crystal; space group; case; theory; remark; result
MgHg4O5; I4/m, No. 87; -; MACE-MPA-0 (machine-learned potential); -; "shear modulus (Hill average) 19.74 GPa; Young's modulus (Hill average) 53.66 GPa; elastic constant C11 71.21 GPa; elastic constant C12 47.51 GPa; elastic constant C13 73.57 GPa; elastic constant C33 126.2 GPa"
ZrWMo2S8; P-6m2; neutral S vacancy (site 4 of 4), 36-atom cell; OFR2; -; density of states within about 0.4 eV of the Fermi level 0.204 states/eV per atom
MgHf2Ni9; C2/m; Fe substituting for Ni (site 2 of 3), 1 in 27; DFT-r2SCAN; -; "density of states within about 0.4 eV of the Fermi level 0.809 states/eV per atom; spin polarisation near the Fermi level -26.32 %; net spin moment of the cell 7.684 μB; largest spin moment on one atom 3.124 μB"
BaBe2N2; I4/mcm; (101) surface, 7.0 Å film; DFT-HSE06; -; "mean distance to the nearest neighbour 1.785 Å; distance between the film's outermost nuclei 5.222 Å; shortest distance between two atoms 1.494 Å"
Sc2Ti2N3; P-1, No. 2; phosphorus replacing nitrogen (next to 3 Sc and 3 Ti), substituted fraction x = 1/15; DFT-PBEsol; -; substitution energy 3.18 eV
ZrAgAl; P-62m, No. 189; (10-10) surface, thickness t = 5.9 Å; DFT-HSE06; -; theoretical band gap 0.00 eV
Ti5VN3; Cmmm, No. 65; oxygen replacing nitrogen (site 4 of 4), substituted fraction x = 1/12; DFT-r2SCAN; -; "lattice constant a 6.976 Å; lattice constant b 20.56 Å; lattice constant c 2.999 Å; mean distance from the doped site to its 6 nearest neighbours 2.084 Å; change in volume per atom -0.056 %"
Sn3GeSi2; Cm, No. 8; -; r²SCANh+SOC; -; "theoretical widest gap near the Fermi level 0.649 eV; theoretical gap between filled and empty levels 0.649 eV"
luzonite Cu3AsS4; -; magnesium replacing copper (site 1 of 2), substituted fraction x = 1/15; DFT-HSE06; -; density of states within about 0.4 eV of the Fermi level 0.157 states/eV per atom
In2Al3P3Sb2; R3m, No. 160; (11-20) surface, thickness t = 4.2 Å; DFT-r2SCAN; -; "mean distance to the nearest neighbour 2.453 Å; distance between the film's outermost nuclei 3.366 Å; shortest distance between two atoms 2.284 Å"
La2WN4; Fddd, No. 70; -; r²SCAN+SOC; doubtful: it includes the strain energy of another functional's geometry; energy of formation -1.40 eV per atom
Zr3InB; Pm-3m, No. 221; neutral vacant zirconium site, 35-atom simulation cell, with respect to the elemental phases; BEEF-vdW; doubtful: it includes the strain energy of another functional's geometry; defect formation energy 3.35 eV
Ca4Ag2ZnGa; R-3m, No. 166; -; DFT-r2SCAN; -; density of states within about 0.4 eV of the Fermi level 0.593 states/eV per atom
YMoN3; C2/c; (001) surface, 11.5 Å film; DFT-PBEsol; -; electron affinity 4.26 eV
BaAu2SnSb; I-4m2, No. 119; (100) surface, thickness t = 9.4 Å; DFT (LDA); doubtful: it includes the strain energy of another functional's geometry; surface energy 0.89 J/m²
Fe2CoNi4; I4/mmm, No. 139; (110) surface, thickness t = 3.5 Å; DFT-PBEsol; -; surface energy 2.70 J/m²
ScPtPdNi; Pmmm, No. 47; neutral vacant nickel site, 32-atom simulation cell, with respect to the elemental phases; DFT-r2SCAN; -; defect formation energy 1.19 eV
MgZr2N3; Pnma; (001) surface, 14.3 Å film; mBEEF; -; density of states within about 0.2 eV of the Fermi level 0.220 states/eV per atom
BeCdSe2; P-4m2, No. 115; neutral beryllium interstitial, 32-atom simulation cell; DFT-PBEsol; -; "theoretical widest gap near the Fermi level 0.803 eV; theoretical gap between filled and empty levels 0.803 eV"
δ1-MoN; -; bromine replacing nitrogen, 5.56% Br doping; DFT-r2SCAN; -; "lattice constant a 2.903 Å; lattice constant c 2.881 Å; mean distance from the doped site to its 6 nearest neighbours 2.431 Å; change in volume per atom 4.364 %"
MgZn3S3Te; Pm, No. 6; neutral vacant zinc site (site 2 of 3), 32-atom simulation cell; DFT-HSE06; doubtful: the moment doesn't fit the electron count, so bands are partly filled on this k-mesh; "theoretical widest gap near the Fermi level 2.182 eV; theoretical gap between filled and empty levels 0.000 eV; net spin moment of the cell 1 μB; largest spin moment on one atom 0.271 μB"
CaRh2Ge2; P4/nmm, No. 129; -; DFT-PBEsol; -; bulk modulus 130 GPa
Sr2Zn6Ga3; -; (10-10)-oriented film, thickness t ≈ 13 Å (ordered-cell indices), Tl substitution at the outermost Ga sites; DFT-HSE06; -; density of states within about 0.2 eV of the Fermi level 0.285 states/eV per atom
cotunnite HfO2; Pnma, No. 62; gold replacing hafnium, substituted fraction x = 1/8; AM05; doubtful: it includes the strain energy of another functional's geometry; substitution energy 12.53 eV